DFT results

1. InGaZnO$_4$ quenched into the amorphous state at 270 K ps⁻¹, O atom (bonded to 1 In and 2 Ga; 2.26 Å from the defect) at an O vacancy (charge +2; the missing O was bonded to 3 In and 1 Ga; nearest metals In at 2.2 Å, In at 2.3 Å, Ga at 2.3 Å, In at 2.7 Å and In at 3.4 Å): DFT (r2SCAN) (remark: such values missed their lab check; a learned potential made the glass; the structure isn't a minimum in HSE06) ¹⁷O quadrupole coupling C_Q (eQV_zz/h) 5.77 MHz, quadrupole asymmetry parameter η 0.59
2. gaseous SbH2(vinyl), name: dihydrido(vinyl)antimony: binary-encounter-Bethe (BEB) theory on Hartree-Fock orbitals with an ωB97M-V threshold (remark: not checked against measurements) ⟨σ$_{ion}$ v⟩ for Maxwellian electrons at kT_e = 2 eV 4.5e-16 m³/s, ⟨σ$_{ion}$ v⟩ for Maxwellian electrons at kT_e = 3 eV 3.2e-15 m³/s, ⟨σ$_{ion}$ v⟩ for Maxwellian electrons at kT_e = 5 eV 1.8e-14 m³/s, ⟨σ$_{ion}$ v⟩ for Maxwellian electrons at kT_e = 10 eV 8.4e-14 m³/s
3. a-Si$_2$N$_2$O with NH$_2$, OH and NH surface densities of 1.7, 3.4 and 3.4 nm⁻², tricarbonyl(trimethylenemethane)ruthenium adsorbed on a full inhibitor layer of (dimethylamino)trimethylsilane (bound by SiMe3(NMe2) + H* → SiC3H9* + C2H7N; 2.5 per nm²), less one molecule per cell,, surface cell area 1.18 nm², p = 10 Pa: transition-state theory on HSE06-D3(BJ)//r2SCAN+rVV10 (remark: not checked against measurements; one patch of a glass that a learned potential made; the slab has a lower form; with estimated vibrations) log10(equilibrium coverage) of the molecularly adsorbed species at 250 °C, as a fraction of sites and with reactions neglected -8.3
4. hydroxylated α-Al2O3(0001), with 15.3 bridging OH per nm², surface O atom (bonded to H and Al, and to B of the adsorbate; donating an H bond to O; 0.6 Å above the adsorbate-free surface's top heavy atom) beside intact adsorbed BBr3, coverage 0.73 per nm²: r2SCAN on r2SCAN+rVV10 geometries (remark: a bond of the surface opens) net Bader charge of the oxygen atom in the ground state -1.55 e, Bader charge on core-ionised O, counting the hole's positive charge -0.95 e
5. an O vacancy with added H near the interface of amorphous SiO2 on amorphous InGaZnO4 (model 2), 1.7 Å into the amorphous SiO2 from interface 1: DFT (r2SCAN) (remark: one site in one model; includes a wider rearrangement of the stack; the passivant doesn't stay bonded at the defect; binding against interstitial H probably comes from the glass's unlike sites, not an attraction; an unsure charge correction; not checked against measurements) binding energy (positive if bound) relative to interstitial H 5.0 Å into the amorphous SiO$_2$, Fermi level at mid-gap of amorphous InGaZnO$_4$ 1.64 eV
6. hafnium monosilicide (HfSi) [#62], randomly distributed substitutional Hf on Si sites, Si-site fraction 12%, overall site fraction 6.2/100: DFT (PBEsol) minimum Si–Si nearest-neighbor distance 2.36 Å, d$_{min}$(Si–Hf) 2.50 Å, minimum Hf–Hf nearest-neighbor distance 2.62 Å
7. monoclinic HfO$_2$(001) (aminated, bridging NH$_2$: 3.8 nm⁻², bridging OH: 3.8 nm⁻²), inhibitor layer of butanethiol (bound by BuSH + NH2* → C4H9S* + NH3), simulation cell cross-section 1.06 nm²: ωB97M-V//r2SCAN+rVV10 (remark: r2SCAN+rVV10 missed its lab check on layers' densities and losses; the slab has a lower form) differential adsorption reaction energy per molecule, 0 → 0.9 molecules/nm² (negative = exothermic) -0.27 eV, differential adsorption reaction energy per molecule, 0.9 → 1.9 molecules/nm² (negative = exothermic) -0.38 eV, differential adsorption reaction energy per molecule, 1.9 → 2.8 molecules/nm² (negative = exothermic) -0.49 eV, differential adsorption reaction energy per molecule, 2.8 → 3.8 molecules/nm² (negative = exothermic) -0.57 eV
8. gas-phase reaction AsH2(iBu) → AsH + isobutane: transition-state theory on CCSD(T)//PBE0-D3(BJ) (remark: not checked against measurements; the products need a change of spin) log10 of the high-pressure-limit unimolecular rate constant k∞ in s⁻¹ at 200 °C -9.1, log10 of the high-pressure-limit unimolecular rate constant k∞ in s⁻¹ at 300 °C -5.2, log10 of the high-pressure-limit unimolecular rate constant k∞ in s⁻¹ at 400 °C -2.4
9. cyclo[CH$_2$CH$_2$CH$_2$CH$_2$CH$_2$] on the (111) face of C54 TiSi$_2$, Si-terminated: r2SCAN+rVV10//rev-vdW-DF2 (remark: the same calculation in rev-vdW-DF2 missed its lab check on binding energies) ΔG of adsorption at 200 °C and a pressure of 10 Pa, harmonic adsorbate model 0.74 eV, ΔG of adsorption at 300 °C and a pressure of 10 Pa, harmonic adsorbate model 0.96 eV, ΔG of adsorption at 400 °C and a pressure of 10 Pa, harmonic adsorbate model 1.19 eV
10. atomic Cl adsorbed on fluorinated anatase TiO2(101), with 5.2 terminal F and 5.2 bridging F per nm², adsorbate surface density 0.86 × 10¹⁸ m⁻²: r2SCAN+rVV10 substrate deformation energy E$_{def}$,sub 0.01 eV, adsorbate-surface interaction energy E$_{int}$ at the adsorbed geometry -0.19 eV, E$_{ads}$,nl (nonlocal dispersion part of the adsorption energy) -0.10 eV, zero-point energy change upon adsorption (ΔZPE) 0.01 eV
11. rutile TiO$_2$ with 2 Al_Ti and 1 V_O per 8-f.u. cell, most stable of the arrangements considered, (101) epilayer, +1% equibiaxial strain, symmetry P1, directions of the ideal rutile lattice, one domain at 0 K, strain held constant: r2SCAN+rVV10 with PBEsol's Born charges and ε∞ (remark: this method missed its lab check; undoped rutile TiO2 comes out much too soft) smallest principal value of the zero-frequency dielectric tensor 27.1, middle principal value of the diagonalised static permittivity tensor 29.3, static dielectric constant ε$_s$ (largest principal component) 73.0
12. hexagonal gallium(III) nitride, defect pair of S incorporated on the N sublattice and a N interstitial, charge 0, Cs symmetry, local vibrational mode: the 2nd highest of 4: DFT (r2SCAN) KE(defect N)/KE(mode) 0.78, squared amplitude of the normalised mass-weighted eigenvector on a Ga atom 1.87 Å from the defect N, larger of 2 such values 0.03, lesser of the fractional contributions to the mode kinetic energy from the 2 Ga neighbours 1.87 Å away from the N of the defect 0.03, angle between the c axis and the displacement of the defect N atom 90 deg
13. the gas-phase reaction W(NMe2)6 + H2O → W(NMe2)5(OH) + HNMe2: ωB97M-V//PBE0-D3(BJ) (remark: not checked against measurements) reaction enthalpy at 298 K -23.1 kJ/mol, free energy change ΔG for the reaction at 298 K, 1 bar -41 kJ/mol, free energy change ΔG for the reaction at 500 K, 1 bar -53 kJ/mol, free energy change ΔG for the reaction at 700 K, 1 bar -64 kJ/mol
14. cubic rocksalt (B1) Ga$_{0.75}$Sc$_{0.25}$N with 8.33% boron substitution on the cation sublattice, relaxed lattice parameters and positions (zero stress), one Ga$_{32}$Sc$_{12}$B$_4$N$_{48}$ SQS, no configurational averaging: HSE06 on r2SCAN+rVV10 geometries (remark: this method missed its lab check) calculated electronic band gap (counting any defect levels) 3.30 eV
15. TiN (100) surface, bare before adsorption, with 1.4 × 10¹⁴ O atoms/cm² adsorbed, 0.71 nm^2 surface supercell: r2SCAN+rVV10 (remark: a rebuilt layer, which a real surface needn't reach) work function Φ 4.23 eV, work function change relative to the unmodified surface 1.43 eV
16. HCN adsorbed on the Ni/Si termination of NiSi(111): optB88-vdW//rev-vdW-DF2 (remark: the same calculation in rev-vdW-DF2 missed its lab check on binding energies) ΔG of adsorption at 200 °C and a pressure of 10 Pa, harmonic adsorbate model -0.76 eV, ΔG of adsorption at 300 °C and a pressure of 10 Pa, harmonic adsorbate model -0.49 eV, ΔG of adsorption at 400 °C and a pressure of 10 Pa, harmonic adsorbate model -0.22 eV
17. iridium (Ir) [#225], intrinsic-type stacking fault on the (111) plane: DFT (r2SCAN) (remark: rough) excess volume per unit fault area, ΔV/A 0.01 Å
18. In-Ga-O in the amorphous phase (In:Ga at. ratio 2:1), In atom (bonded to 5 O; 3.63 Å from the defect) at an O vacancy holding two H (charge 0; as two H on metals; the missing O was bonded to 3 In and 1 Ga; nearest metals Ga at 1.9 Å, In at 2.2 Å, In at 2.3 Å, In at 2.5 Å and In at 3.4 Å): LAK on r2SCAN geometries (remark: such values missed their lab check, which had only other elements; a learned potential made the glass) QCC C_Q for In-115 -189 MHz
19. distorted, bare (100) slab of cubic TaN, Al atom (bonded to 3 Cl, and to N of the surface) of intact adsorbed AlCl3, adsorbed at a surface density of 0.65 × 10¹⁴ per cm²: PBEsol ΔSCF on r2SCAN+rVV10 geometries (remark: not checked against measurements; the thin slab distorts; the surface is metastable, as it has a lower form; the slab is probably too thin, so it may be 0.4 eV off) ΔE$_B$(Al 2p3/2) relative to Al bound to 3 Cl in AlCl$_3$(g), with the adsorbate-free work function φ added to the Fermi-referenced E$_B$ -3.79 eV
20. methylated amorphous SiO$_2$ with 2.8 Si-CH$_3$/nm² and 1.4 OH/nm² (model of SiOCH), RuO4 adsorbed on a full inhibitor layer of 1,3-dimethylimidazol-2-ylidene (bound by IMe + H* → C5H9N2*; 0.7 per nm²), surface cell area 1.45 nm², p = 10 Pa: transition-state theory on optB88-vdW//r2SCAN+rVV10 (remark: not checked against measurements; one patch of a glass that a learned potential made; the slab may have a lower form; with estimated vibrations) log10(equilibrium coverage) of the molecularly adsorbed species at 250 °C, as a fraction of sites and with reactions neglected -7.2
21. F⁻ formation from gas-phase NbFCl⁻ by neutral loss of NbCl: ωB97M-V//ωB97X-D3(BJ) (remark: not checked against measurements; a ground state's spin is unsure) dissociation energy D_0 4.36 eV
22. m-phase Hf$_{0.5}$Zr$_{0.5}$O$_2$ (P21/c) containing indium at 6.25% and tantalum at 6.25% of all cations, relaxed lattice parameters and positions (zero stress), one Hf$_{14}$Zr$_{14}$In$_2$Ta$_2$O$_{64}$ SQS, no configurational averaging: r2SCAN+rVV10 mean static dielectric constant at fixed strain 18.9, smallest principal value of ε$_r$^S (static) 15.4, intermediate principal component of the static permittivity tensor (clamped) 19.9, highest principal static relative permittivity at constant strain 21.4
23. the reaction NiCl2* + Si* → NiCl* + SiCl* on Si-terminated NiSi2(111): RPBE//rev-vdW-DF2 (remark: the path may rise further; the barrier may be too low, as DFT didn't follow the whole path; a lower minimum lies just before the saddle; only an estimate, as no saddle converged) reaction barrier referenced to the separately adsorbed reactants 0.18 eV
24. 180-degree domain wall lying in (100) in ferroelectric Pca21 ZrO$_2$, +1% biaxial strain orthogonal to the polarization axis, tetragonal pattern maintained and polar layers in register: HSE06 on r2SCAN+rVV10 geometries (remark: not checked against measurements) calculated electronic band gap (of a single domain, on the supercell's k-mesh) 5.52 eV, calculated electronic band gap (with the walls, on the supercell's k-mesh) 5.49 eV, valence band edge relative to the single-domain value 0.00 eV, conduction band offset relative to a single domain -0.02 eV
25. neutral Tc atom interacting with a neutral Te atom in vacuum, lowest potential curve found, separated-atom asymptote set to zero: scalar-relativistic ωB97M-V (remark: not checked against measurements) pair potential V(r) at r = 1.4 Å 49.13 eV, pair potential V(r) at r = 1.5 Å 31.68 eV, pair potential V(r) at r = 1.6 Å 19.56 eV, pair potential V(r) at r = 1.8 Å 6.369 eV, pair potential V(r) at r = 2 Å 0.444 eV, pair potential V(r) at r = 2.2 Å -2.031 eV
26. gaseous SiCl3(NHMe), name: trichloro(methylamino)silane: PBE0-D3(BJ)//ωB97X-D3(BJ) (remark: not checked against measurements) vertical IP 9.61 eV, adiabatic ionization energy (AIE) 9.01 eV, adiabatic electron affinity EA_ad 0.40 eV, VDE (anion) 2.55 eV
27. single PtS$_2$ sheet on a polar monolayer Ga$_2$S$_3$ substrate of the α-In$_2$Se$_3$ structure type, 1×1 overlayer on a 1×1 polar layer strained to match it, going from the state polarized away from PtS$_2$ to the state polarized toward it: HSE06 on r2SCAN+rVV10 geometries (remark: not checked against measurements) conduction-band offset shift Δ[E$_c$(PtS$_2$) − E$_c$(polar layer)] -1.663 eV, average ESP shift at PtS$_2$ sites relative to polar-layer sites 1.680 V
28. Rh(CH$_2$CHCH$_2$)$_3$/Al(CH$_3$)$_3$/H$_2$ thermal ALD of RhAl (dosed in that order) on Al/Rh-terminated RhAl(110), doses: 10 Pa for 2 s then 100 Pa for 10 s then 100 Pa for 10 s, with 5 s purges: a mean-field microkinetic model on RPBE//rev-vdW-DF2 (worse than guessing on published processes) (remark: this model missed its lab check; the model has no sink for the precursor's carbon, so any that stays limits growth; the cycles deposit an excess of the co-reactant's metal, with solid C favoured) net Al GPC at 400 °C 3.2 atoms/nm², net Rh GPC at 400 °C 0.00 atoms/nm²
29. In$_3$AlAs$_4$ [#215], Cu incorporated on the In sublattice, alloy with an ordered atomic arrangement: r2SCAN+rVV10 (remark: the spin is unsure) number of unpaired electrons per defect of charge 0 2, number of unpaired electrons per defect of charge -1 1, number of unpaired electrons per defect of charge -2 0.0, local magnetic moment on the Cu atom in charge state 0, within its PAW sphere 0.34 μB, local magnetic moment on the Cu atom in charge state -1, within its PAW sphere 0.24 μB
30. YF3(010), reaction Y* + 3 F* + 2 HNMe2(g) → Y vacancy + YF(NMe2)2(g) + 2 HF(g) at a top Y atom (originally bonded to 8 F), 1.66 nm² cell: RPBE//r2SCAN+rVV10 (remark: r2SCAN+rVV10 missed its lab check on which materials etch) overall reaction energy per atom removed 6.42 eV
31. copper (Cu) [#225], Mo_Cu at the unstable stacking fault along the 1/2[1-10] slip path on (110): RPBE on r2SCAN geometries (remark: not checked against measurements) E$_{seg}$ at the site nearest the fault plane, negative for binding 0.141 eV, ΔE$_{seg}$ (most favorable site near the fault, negative = segregation favored) -0.043 eV
32. the reaction SiI3CH2CHCH2* → SiI2CH2CHCH2* + I* on Ni-terminated δ-Ni2Si(100) (axes b < a < c): harmonic transition-state theory on rev-vdW-DF2 (remark: this method missed its lab check on barriers) log10 of the forward rate constant in s⁻¹ at 200 °C 8.5, log10 of the forward rate constant in s⁻¹ at 300 °C 9.2, log10 of the forward rate constant in s⁻¹ at 400 °C 9.7, log10 k$_b$ (s⁻¹ per site, unit coverages) at 300 °C -10.9, log10 of the reactive sticking probability at 300 °C 0.0